Formula  Symmetry  Case  Theory  Result
Ta₄C₂SbAs  P6̄m2  (112̄0) slab, 5.0 Å thick film  r²SCAN+SOC  vacuum work function 4.33 eV
WSSe  Pnnm  sheet, thickness 1 layer  r²SCAN+D3(BJ)  electron effective mass 0.31 m0